Formula  Space group  System  Functional  Remark  Result  measured
Rb4HCl2Br  P2/m  +0.5% uniaxial strain along [100]  G0W0+BSE  -  binding energy E_bind of the lowest momentum-direct exciton 1.418 eV; E_opt (first bright exciton) 5.130 eV; refractive index at 589 nm including excitonic effects 1.624  -
N2NbZr  No. 123  -  PBEsol  doubtful: the cell and its end members may not have kept one structure  energy of mixing ΔE_mix (reference states: ZrN and NbN, both in space group Fm-3m) 19.46 meV per atom  -
CaMgSe2  P4/mmm  -  vdW-DF-cx  -  lowest q = 0 optical phonon frequency ν_opt (minus sign if imaginary) 74.43 1/cm  -
CdMg2S5Zn2  No. 160  -  MS0  -  ΔE_f -1.09 eV atom⁻¹  -
I6LuSb  No. 5  ε_biax = +1% in the (001) plane  r2SCAN+D3(BJ)  -  lattice parameter a 7.528 angstrom; cell length b 13.03 angstrom; lattice parameter c 7.371 angstrom; density ρ 5.161 g/cm^3; mean distance to the closest neighbouring atom 2.984 angstrom; distance from lutetium to the closest atom in its first coordination shell 2.976 angstrom  -
barium arsenide  No. 164  -  WC  -  ΔE_f -1.20 eV atom⁻¹  -
BrCaNSr  No. 164  -  r2SCAN+rVV10+SOC  -  cell volume per atom 22.1 A^3/atom  -
C2MoV2  No. 166  -  vdW-DF-cx  -  cell volume per atom 10.6 A^3/atom  -
MoS8SnTiV  No. 10  -  LDA  doubtful: it includes the strain energy of another functional's geometry  energy of mixing ΔE_mix (reference states: TiV2SnS8 and TiMo2SnS8, both in space group P2/m) 0.930 meV per atom  -
Al4As3In3P4  No. 160  -  rev-vdW-DF2  -  calculated band gap 0.66 eV  -
Ag2AlPd2  No. 69  -  r2SCAN-L  -  density of states N(E) averaged over approximately E_F ± 0.4 eV 0.282 states/eV per atom  -
In2Rh  No. 140  -  SevenNet-0 (machine-learned potential)  -  cell volume per atom 20.8 A^3/atom  -
GaLa2Pt  No. 123  -  TM  doubtful  density of states N(E) averaged over approximately E_F ± 0.2 eV 0.590 states/eV per atom  -
BeCu2S4Si  No. 121  ε_biax = +2% in the (100) plane  r2SCAN+D4  -  static k value 8.6  -
Ca2PdO4  Cmmm  -  r2SCAN  -  lowest q = 0 optical phonon frequency ν_opt (minus sign if imaginary) 132.1 1/cm  -
GaBP2  P3m1  +3% biaxial strain in the (0001) plane, other dimensions held  PBEsol+D3(BJ)  -  calculated minimum vertical band gap 0.272 eV  -
barium triselenide  No. 63  -  HSE06  -  ΔE_f -1.15 eV atom⁻¹  -
ZnCu6Si  P-6m2  -  r2SCAN+rVV10  -  calculated band gap 0.00 eV  -
Ag2GaSnSr  No. 107  -  HSE06  -  density of states N(E) averaged over approximately E_F ± 0.2 eV 0.362 states/eV per atom  -
ZrTaFe2  P4/mmm  on the lattice of ZrTaRu2  HISS  doubtful  lowest q = 0 optical phonon frequency ν_opt (minus sign if imaginary) -107.8 1/cm  -
GeMg2O4Zn  No. 25  -  rVV10  without LO-TO splitting  highest Γ-point phonon frequency 581 1/cm  -
CuFeN  No. 129  pressure: 12 GPa  HSE06  -  net magnetic moment μ 1.40 Bohr magnetons per atom  -
Bi2STe2  No. 12  -  r2SCAN+D3(BJ)  -  lattice parameter a 7.370 angstrom; cell length b 4.254 angstrom; lattice parameter c 10.45 angstrom; density ρ 7.357 g/cm^3; mean distance to the closest neighbouring atom 3.014 angstrom; average bond length from S to its 6 closest atoms 3.005 angstrom  Bi2STe2 (tetradymite, R-3m): density = 7.5 g/cm³ (natural mineral)
YPt4In  F-43m  -  LDA  -  density of states N(E) averaged over approximately E_F ± 0.2 eV 0.566 states/eV per atom  -
CsInO2  No. 160  -  mBJ  doubtful  harmonic mean of the directional hole effective masses 2.109 m₀  -
LuCuO2  P63/mmc  -  PBEsol  -  elastic modulus C13 102.5 GPa; elastic modulus C33 318.7 GPa; elastic modulus C44 13.90 GPa; Poisson's ratio (Voigt–Reuss–Hill average) 0.374  -
Cl3H4NPb  No. 146  pressure: 4 GPa  r2SCAN  -  volumetric change -10.71 %  -
Mo3W5  No. 115  -  PBEsol  -  lowest q = 0 optical phonon frequency ν_opt (minus sign if imaginary) 98.47 1/cm; ρ_ph(300 K) in the ab plane 15.76 μΩ-cm; ρ_ph(300 K) along c 16.14 μΩ-cm; λ_e-ph 0.305; electron MFP at 300 K 8.981 nm  -
lithium indium telluride  No. 164  uniaxial strain ∥ [11-20]: -0.75%  r2SCAN  -  E(ε) − E(0) 0.264 meV per atom; uniaxial stress (tension positive) -0.418 GPa  -
SSe3Zn4  No. 121  +2% [001] uniaxial strain, lateral dimensions fixed  PET-MAD-S 1.6+D3(BJ) (machine-learned potential)  -  E(ε) − E(0) 2.521 meV per atom; uniaxial stress (tension positive) 1.837 GPa  -
Ti3N4  C2/m  -  r2SCAN  doubtful: two programs disagree under PBEsol  ΔE_f -1.69 eV atom⁻¹  -
In4Se3S2  C2/m  -  HSE06  -  density of states N(E) averaged over approximately E_F ± 0.2 eV 0.219 states/eV per atom  -